HISS+SOC gives the Nb2Ta (0 0 1) surface (space group I4/mmm, no. 139) (film thickness 9.8 Å) a computed band gap of 0.00 eV. M06-HF gives InCdPSe (space group R3m, no. 160) a computed band gap of 5.97 eV. mBJ predicts that HgAg2SI2 (space group Cmc21, no. 36) has a computed band gap of 2.22 eV. GW (G₀W₀@r2SCAN) gives LaBrI2 (space group P21/m, no. 11) a computed band gap of 4.78 eV. DFT-HSE06 predicts that the CoLaBN (1 0 0) surface (space group P4/nmm, no. 129) (film thickness 5.5 Å) has a computed band gap of 0.00 eV. DFT-HSE06 predicts that a (0001) film of Au3Sb2 (about 8 Å thick) has a computed band gap of 0.00 eV. HISS gives the (11-20) surface of NaCuBrI (space group P3m1) (6.5 Å film) a computed band gap of 4.47 eV. PBEsol+DMFT gives TlMoOI4 (space group C2, no. 5) (remark: not the ground state) a computed band gap of 0.22 eV.